DFT results

* amorphous SiO2 surface bearing 4.1 OH groups per nm², reaction O-[C5H13O2Si]* + MoCl5 → O-MoCl4* + [C5H13O2Si]Cl at a full inhibitor layer of trimethoxy(propyl)silane (bound by Si(nPr)(OMe)3 + H* → SiC5H13O2* + CH4O; 2.8 per nm²), less one molecule per cell,, supercell area 1.45 nm², p_gas = 10 Pa: transition-state theory on HSE06-D3(BJ)//r2SCAN+rVV10 (remark: not checked against measurements; one patch of a glass that a learned potential made; the slab has a lower form; with estimated vibrations) common logarithm of the net per-site reaction rate in s⁻¹ at 250 °C, competition from other reactions ignored -14.9, common logarithm of the net per-site reaction rate in s⁻¹ at 400 °C, competition from other reactions ignored -11.8, common logarithm of the net per-site reaction rate in s⁻¹ at 550 °C, competition from other reactions ignored -9.8
* amorphous HfO2 surface bearing 6.7 OH groups per nm², reaction HfI4 → HfI3* + I*, supercell area 1.19 nm², p_gas = 10 Pa: transition-state theory on HSE06-D3(BJ)//r2SCAN+rVV10 (remark: r2SCAN+rVV10 missed its lab check on sticking probabilities; one patch of a glass that a learned potential made; the product can fall back, so it assumes a further step that takes 1 s) common logarithm of the net per-site reaction rate in s⁻¹ at 150 °C, competition from other reactions ignored -4.4, common logarithm of the net per-site reaction rate in s⁻¹ at 250 °C, competition from other reactions ignored -3.7, common logarithm of the net per-site reaction rate in s⁻¹ at 350 °C, competition from other reactions ignored -3.2, common logarithm of the net per-site reaction rate in s⁻¹ at 450 °C, competition from other reactions ignored -2.8
* bare (0001) face of ruthenium, reaction [C6H15O3Si]* + Ru(PhEt)(Et-chd) → [C6H15O3Si]Ru(PhEt)* + Et-chd (Ru(PhEt)(Et-chd) = (1-ethyl-1,4-cyclohexadiene)(ethylbenzene)ruthenium) at a full inhibitor layer of trimethoxy(propyl)silane (bound by Si(nPr)(OMe)3 → SiC6H15O3* + ½ H2; 1.9 per nm²), less one molecule per cell,, supercell area 1.57 nm², p_gas = 10 Pa: transition-state theory on optB88-vdW//r2SCAN+rVV10 (remark: not checked against measurements; from a constrained structure, not a true saddle; the constraint may raise the top; with estimated vibrations) common logarithm of the net per-site reaction rate in s⁻¹ at 150 °C, competition from other reactions ignored -28.5, common logarithm of the net per-site reaction rate in s⁻¹ at 250 °C, competition from other reactions ignored -20.5, common logarithm of the net per-site reaction rate in s⁻¹ at 350 °C, competition from other reactions ignored -16.9
* amorphous Al2O3 with 7.2 OH per nm², reaction [C2H2N3]* + Mo(CO)6 → [C2H2N3]Mo(CO)5* + CO at a full inhibitor layer of 1,2,4-triazole (bound by triazole + OH* → C2H2N3* + H2O; 2.7 per nm²), less one molecule per cell,, 1.11 nm² cell, gas at 10 Pa: transition-state theory on optB88-vdW//r2SCAN+rVV10 (remark: not checked against measurements; an unconfirmed saddle; one patch of a glass that a learned potential made; the separated products may be too high; the slab has a lower form; with estimated vibrations) common logarithm of the net per-site reaction rate in s⁻¹ at 150 °C, competition from other reactions ignored -8.3, common logarithm of the net per-site reaction rate in s⁻¹ at 250 °C, competition from other reactions ignored -6.7, common logarithm of the net per-site reaction rate in s⁻¹ at 350 °C, competition from other reactions ignored -5.5
* β-Si3N4(0001) with 6.0 OH and 6.0 NH per nm², carrying the product of Ru(dmbd)(CO)3 → Ru(dmbd)(CO)2* + CO, reaction Ru(dmbd)(CO)2* + H2 → Ru(dmbd)(CO)(H2)* + CO, supercell area 1.50 nm², p_gas = 10 Pa: transition-state theory on ωB97M-V//r2SCAN+rVV10 (remark: not checked against measurements; the adsorbed and transition states count from slightly different forms of the surface; the reference surface relaxed to a lower form; the slab has a lower form) common logarithm of the net per-site reaction rate in s⁻¹ at 150 °C, competition from other reactions ignored -13.7, common logarithm of the net per-site reaction rate in s⁻¹ at 250 °C, competition from other reactions ignored -10.5, common logarithm of the net per-site reaction rate in s⁻¹ at 350 °C, competition from other reactions ignored -8.3, common logarithm of the net per-site reaction rate in s⁻¹ at 450 °C, competition from other reactions ignored -6.7
* bare W(110), reaction HfCp(NMe2)3 → Hf(C5H5)(NMe2)2* + NMe2* (HfCp(NMe2)3 = (cyclopentadienyl)tris(dimethylamido)hafnium) at a full inhibitor layer of pyrrole (bound by pyrrole → C4H4N* + ½ H2; 4.7 per nm²), 1.48 nm² cell, gas at 10 Pa: transition-state theory on rev-vdW-DF2//r2SCAN+rVV10 (remark: not checked against measurements; a structure isn't fully relaxed; from a constrained structure, not a true saddle; the final products' energy is unknown; with estimated vibrations) common logarithm of the net per-site reaction rate in s⁻¹ at 150 °C, competition from other reactions ignored -60.1, common logarithm of the net per-site reaction rate in s⁻¹ at 250 °C, competition from other reactions ignored -50.0, common logarithm of the net per-site reaction rate in s⁻¹ at 350 °C, competition from other reactions ignored -43.1
* bare Mo(110), reaction MoO2Cl2 → MoO2Cl* + Cl* at a full inhibitor layer of HCOOH (bound by HCOOH → CHO2* + ½ H2; 7.2 per nm²), 1.54 nm² cell, gas at 10 Pa: transition-state theory on rev-vdW-DF2//r2SCAN+rVV10 (remark: not checked against measurements; the adsorbed precursor is ionized, so this holds only at about one per cell; the product can fall back, so it assumes a further step that takes 1 s; the top may be a constrained point on the way into the layer; with estimated vibrations) common logarithm of the net per-site reaction rate in s⁻¹ at 250 °C, competition from other reactions ignored -20.8, common logarithm of the net per-site reaction rate in s⁻¹ at 400 °C, competition from other reactions ignored -19.3, common logarithm of the net per-site reaction rate in s⁻¹ at 550 °C, competition from other reactions ignored -18.4
* H/O/TiN(111) with a full O layer on the next-layer N sites and an H:O ratio of 1:3, H sitting on O, reaction O-H* + SiMe2(NMe2)2 → O-SiMe2(NMe2)* + HNMe2 (SiMe2(NMe2)2 = bis(dimethylamino)dimethylsilane), supercell area 0.93 nm², p_gas = 10 Pa: transition-state theory on r2SCAN+rVV10 (remark: this method missed its lab check on sticking probabilities; from a constrained structure, not a true saddle; with estimated vibrations) common logarithm of the net per-site reaction rate in s⁻¹ at 150 °C, competition from other reactions ignored -6.3, common logarithm of the net per-site reaction rate in s⁻¹ at 250 °C, competition from other reactions ignored -5.4, common logarithm of the net per-site reaction rate in s⁻¹ at 350 °C, competition from other reactions ignored -4.8, common logarithm of the net per-site reaction rate in s⁻¹ at 450 °C, competition from other reactions ignored -4.3